| formula | system | theory | remark | base-10 logarithm of the reaction probability per incident gas molecule at 300 °C, if not blocked by the layer |
|---|---|---|---|---|
| N2H4* decomposition to NH2NH* and H* on the (111) face of iridium carrying 3.1 acetylacetonate groups per square nanometer | 1.61 nm² cell, acac: acetylacetonate | harmonic transition-state theory on rev-vdW-DF2 | this method missed its lab check on clean surfaces' barriers; the layer has a lower arrangement that the search missed; the barrier may be too high, as the path starts above the reactants' lowest state; the search may have missed a lower arrangement of the layer; any barrier to entering the layer is left out | 0.0 |
| loss of one H atom from adsorbed CH3CH(CH3)OH to the Mo(110) surface, leaving CH3C(CH3)OH* and H*, at a bromine precoverage of 5.3 atoms per nm² | simulation cell of 1.12 nm² in the surface plane | harmonic transition-state theory on RPBE//rev-vdW-DF2 | the layer rearranges into a higher form than its reference, and a lower one may exist; may be too fast, as any rise to the separated fragments isn't counted | -21.2 |
| Ru(C2H5)Cp(CO)2_ads → Ru(CH3CH)Cp(CO)2_ads + H_ads on Ru(0001) precovered with 3.1 nm⁻² C2H5 | simulation cell of 1.59 nm² in the surface plane | harmonic transition-state theory on optB88-vdW//rev-vdW-DF2 | the same calculation in rev-vdW-DF2 missed its lab check on clean surfaces' barriers; the barrier may be too high, as the path starts above the reactants' lowest state; any barrier to entering the layer is left out; may be too fast, as any rise to the separated fragments isn't counted | 0.0 |